Simulation summary

formula & symmetry & case & functional & remark & result \\
\hline
CsLiCoF₄ & No. 123 & pressurized to 4.5 GPa & PET-OMat-S+D3(BJ) (machine-learned potential) & - & atomic volume 14.9 A^3/atom \\
Mg4CuO5 & I4/mmm & -1% biaxial strain in the (001) plane & DFT-PBEsol & - & near-Fermi-level density of states (DOS, window half-width ≈ 0.2 eV) 0.299 states/eV per atom; energy difference ΔE with respect to the unstrained lattice 1.809 meV per atom; avg. in-plane stress (+ = tension) -3.245 GPa \\
BaCaSn₂O₆ & No. 123 & - & DFT (LDA) & doubtful & hole effective mass (harmonic mean over directions) 1.013 m_e \\
In2Al3As5 & C2 & -2% biaxial strain in the (001) plane & HSE06@PBE & - & calculated lowest direct band-gap energy E_dir 1.560 eV \\